Computed values

We ran r²SCAN+rVV10 on the band of the Si-O stretch of OH bonded to Si (the lower in wavenumber of 2 such; one mode per cell) at the reacting site before the step O-H* + O-SiH3* → (O)2SiH2* + H2 (earlier: SiH3(NiPr2) binds at O-H and loses NiPr2 as HNiPr2) on OH-terminated amorphous SiO$_{2}$ (4.1 OH nm⁻²) (cell area 1.5 nm²) (remark: such values missed their lab check in r2SCAN+rVV10; one small patch, and a learned potential made the glass) and found that its harmonic frequency is 935 cm⁻¹ and its harmonic frequency of the deuterated isotopologue (D replacing H) is 928 cm⁻¹.